Computed values

LiGeSbSe3 (space group P1) was studied in r²SCAN+rVV10, where its ρ equals 5.20 g/cm³, its formation energy ΔE_cp relative to the most competing phases equals 29 meV per atom and its cohesive energy E_c equals 3.30 eV/atom.
Within DFT-r2SCAN, ScMgNi2Ge2 (space group P21/m) (no spin) is found to have a ρ of 6.07 g/cm³, a cohesive energy E_c of 4.41 eV/atom and a DOS(E_F) of 0.495 per eV per atom.
Within r²SCAN+rVV10, In5P3Te3 (space group Cm) is found to have a shear modulus of 23 GPa and a Young's modulus E of 59 GPa.
SrNb2O4 (space group Pmmn) (without spin polarization) was studied in DFT-r2SCAN, where its ρ equals 5.97 g/cm³ and its cohesive energy E_c equals 6.61 eV/atom.
Within DFT-HSE06, ErZnAsO (space group P4/nmm) is found to have a volume per atom of 16.9 A^3/atom.
Within r²SCAN+rVV10, BeIn2Se4 (space group I-4) is found to have an E_form of -0.75 eV/atom.
Within DFT-r2SCAN, Ce2Y2O7 (space group Fd-3m) is found to have a ρ of 5.93 g/cm³, a formation energy ΔE_cp relative to the most competing phases of 173 meV per atom and a cohesive energy E_c of 6.89 eV/atom.
A Ga interstitial in HfTi2C2 (space group R-3m) was studied in DFT-r2SCAN, where its interstitial gallium binding energy equals -0.12 eV, its relaxation volume of one Ga interstitial equals 16.5 Å^3 and its change in the cell's net magnetic moment due to a single gallium interstitial equals 2.21 Bohr magnetons.
SrBiO3 (space group P21/c) was studied in the study of doping limits (r²SCAN+rVV10, against HSE06's band edges), where its upper limit of the Fermi level under n-type doping, measured down from the CBM equals 0.48 eV.
Within DFT-HSE06, Mg3Hg2S5 (space group I-4m2) is found to have a hole Fermi surface complexity factor (HSE06) of 3.1, a hole mass m_h along the lowest-mass direction with the HSE06 hybrid functional of 0.87 m₀, a m_h* in the heaviest direction (HSE06) of 45.89 m₀, a HSE06 minimum direct VB1–VB2 splitting near the VBM of 0.01 eV, an assured hole Fermi surface complexity factor (HSE06) of 3.1 and an assured HSE06 hole DOS effective mass of 2.77 m₀.
Interstitial K in HgGaSbTe (space group R3m) was studied in the study of a defect (r²SCAN+rVV10, against HSE06's band edges), where its energy of formation of the defect with the Fermi energy at the gap centre, in the growth limit that favours it equals 1.76 eV and its ΔE_f of the interstitial (E_F at mid-gap, μ of the pure element) equals -0.35 eV.
Within the study of a defect (r²SCAN, against HSE06's band edges), Cu on the Si site in Mg2GeSiN4 (space group Pmn21) is found to have an energy of formation of the defect with the Fermi energy at the gap centre, in the growth limit that favours it of 4.62 eV.
The (11-1) facet of Ag16Cd8ZrSi7S32 (space group Cm) was studied in DFT-r2SCAN (remark: perhaps lowered by a distortion), where its surface energy per unit area equals 0.47 J/m².
Within DFT-r2SCAN, As at infinite dilution in Ni7PdSi8 (space group P-1) is found to have an As solution enthalpy of 0.59 eV, a solution energy of As referenced to its chemical potential at saturation of 0.73 eV, a relaxation volume of the As solute of 3.5 Å^3 and a heat of solution at saturation minus that from the element of 0.14 eV.
Within r²SCAN+rVV10, the (101) facet of Cu2InSe3 (space group Cc) is found to have a surface energy per unit area of 0.60 J/m².
CdAl2 (space group P-3m1) was studied in DFT-r2SCAN, where its ρ equals 5.08 g/cm³, its formation energy ΔE_cp relative to the most competing phases equals 115 meV per atom, its cohesive energy E_c equals 2.64 eV/atom and its DOS(E_F) equals 0.35 per eV per atom.